First-principles data

With transition-state theory on ωB97M-V//r²SCAN+rVV10 with a CCSD(T) cluster correction, we obtain for the reaction Cl* + H* → HCl(g) (recombinative desorption; both atoms leave one Si atom) with both atoms from the first of two neighbouring top atoms that aren't dimerised (SiH-Cl and SiH-H) on otherwise H-passivated Si(001)-2×1 surface (A = 2.36 nm² per surface cell) (remark: r2SCAN+rVV10 missed its lab check on barriers) a log₁₀ of the first-order rate constant for barrier crossing at 400 °C, in s⁻¹ of -7.7, a log₁₀ of the first-order rate constant for barrier crossing at 600 °C, in s⁻¹ of -2.8, a log₁₀ of the first-order rate constant for barrier crossing at 800 °C, in s⁻¹ of 0.4 and a log₁₀ of the first-order rate constant for barrier crossing at 1000 °C, in s⁻¹ of 2.5.
With transition-state theory on ωB97M-V//r²SCAN+rVV10, we obtain for the reaction Zn-O-H* + HfCl4 → Zn-O-HfCl3* + HCl (next cycle's ligand exchange; following O-H* + ZnMe2 → O-ZnMe* + CH4 and then O-ZnMe* + H2O → O-Zn(OH)* + CH4; the grafted Zn is bonded to one O and one OH of the surface) on α-cristobalite SiO2(101) with 4.9 Q3 silanols (single Si-OH) per nm² (A = 1.63 nm² per surface cell) (remark: r2SCAN+rVV10 missed its lab check on barriers; the products lie above the transition state) a log10(k/s⁻¹) from the adsorbed state at 100 °C of -5.5, a log10(k/s⁻¹) from the adsorbed state at 200 °C of -1.5, a log10(k/s⁻¹) from the adsorbed state at 300 °C of 1.1 and a log10(k/s⁻¹) from the adsorbed state at 400 °C of 2.9.